Computed values

When the (101) surface of Pr2O2Te [I4/mmm] (3.8 Å film) is calculated with DFT (PBEsol), the mean distance to the nearest neighbour is 2.366 Å, the distance between the film's outermost nuclei is 2.031 Å and the shortest distance between two atoms is 2.183 Å. When the (11$\bar{2}$0) surface of Cu$_{4}$Al$_{3}$ [R3m, rhombohedral] (5.4 Å film) is calculated with r2SCAN meta-GGA, the mean distance to the nearest neighbour is 2.440 Å, the distance between the film's outermost nuclei is 4.270 Å and the shortest distance between two atoms is 2.397 Å.